formula; space group; theory; result
Mg3Pt2Au; P4/mmm; PBEsol+SOC; electronic density of states near the Fermi level (within about 0.2 eV) 0.256 states/eV per atom
Co5Pt; Cmmm; DFT (PBEsol); "electronic density of states near the Fermi level (within about 0.2 eV) 1.104 states/eV per atom; spin polarization near the Fermi level -68.44 %; modulus of rigidity (Hill average) 116.3 GPa; polycrystalline Young's modulus (Hill) 301.1 GPa; largest local magnetic moment (spin contribution) 1.724 μB; Poisson's ratio (Hill) 0.294"